First-principles data

crystal  symmetry  case  theory  remark  result
rhombohedral Re3Mo3NaTe6Se2  No. 146  -  r2SCAN+rVV10  -  net spin moment 0.00 μB per atom
monoclinic NbCrCa2O6  No. 14  -  r2SCAN+U  -  bulk modulus B0 182 GPa
LaMgMnH6  F-43m  -  HSE06  -  computed band-gap energy 3.32 eV
CsMg5ZnAl5Te14  P1  -  r²SCAN  -  cell volume per atom 33.9 Å³ per atom
monoclinic MoHg3O4  No. 15  -  r²SCAN  -  ε∞ 7.78
cubic Nb2Au3Cu3Se8  No. 215  -  r²SCAN  -  cell volume per atom 25.1 Å³ per atom
hexagonal InCd12Na  No. 174  -  r²SCAN  -  E_f -0.01 eV atom⁻¹
orthorhombic PdS2  Pbca  -  r2SCAN+rVV10  -  bulk modulus B0 53 GPa
cubic GaErRb2F6  No. 225  -  r2SCAN+rVV10  -  cell volume per atom 19.0 Å³ per atom
Rb2K4O  I4/mmm  -  r²SCAN  -  density 1.36 g/cm^3; E_compound − E_competing phases 22 meV/atom; cohesion energy 1.59 eV atom⁻¹; Fermi-level density of states 0.47 per eV per atom
rhombohedral Al4Be20RuCo4Si  No. 160  -  r²SCAN  -  net spin moment 0.00 μB per atom
ZnInSbTe  Pca21  temperature: 300  Boltzmann equation in r2SCAN  -  orientation-averaged phonon thermal conductivity at room temperature from r²SCAN Boltzmann transport calculations 6.64 W/(m K); lattice thermal conductivity along the least conductive direction at room temperature (BTE, r2SCAN) 6.41 W/(m K); κL,max/κL,min at room temperature (r2SCAN, BTE) 1.10; ⟨Γ/ω⟩ (phonon BTE, r2SCAN, 300 K) 1.10 %; r2SCAN BTE coherent share of κ_lat at room temperature 1.75 %
orthorhombic SnBeN2  No. 33  temperature: 300  r²SCAN  -  lattice thermal conductivity κL in the c direction at room temperature from the phonon BTE with the r2SCAN functional 21.71 W/(m K); r2SCAN gain in phonon thermal conductivity at room temperature with all elements monoisotopic 9.0 %
orthorhombic Nb2LaBaO3N3  No. 26  -  r2SCANh  -  E_f -2.35 eV atom⁻¹
orthorhombic Ti2InLiO6  No. 26  wavelength: 589  HSE06 with independent particles, at long wavelengths  -  zero-frequency refractive index n(0) from HSE06 bands in the IPA 2.14; long-wavelength birefringence in the independent-particle approximation with HSE06 bands 0.047
(0 2 -1) triclinic AlAgSi2AsP3 surface  No. 1  -  r²SCAN  may be polar  surface energy 0.82 J/m2
rock-salt SnS  No. 225  -  rev-vdW-DF2  -  net spin moment 0.00 μB per atom
monoclinic Al2Sm4O9  No. 14  -  HSE06  4f levels left out  computed minimum vertical gap between the valence and conduction bands 5.71 eV
Sc2B3  Cmcm  -  r²SCAN  -  net spin moment 0.00 μB per atom
rhombohedral Sc4Ca3O8  No. 166  -  r²SCAN  -  spectral width of the transparent region above the lowest plasmon frequency 3.46 eV; width of the energy window where the principal components of Re ε differ in sign 0.00 eV; chroma C* 56; CIELAB L* 33; a* value 49; CIE 1976 colour parameter b* 27
(10-13) hexagonal NbZrN2 surface  No. 194  -  r²SCAN  -  surface energy 1.64 J/m2
(0001) trigonal Zr2CS2 surface  No. 164  -  r2SCAN+rVV10  -  vacuum work function 6.39 eV
trigonal TaMg2LaN4  No. 152  -  r²SCAN  -  E_f -1.33 eV atom⁻¹
Cs4FeWO8  P21/m  -  r2SCAN, contact part  -  contact contribution to the magnetic hyperfine field at the Fe site 7.0 T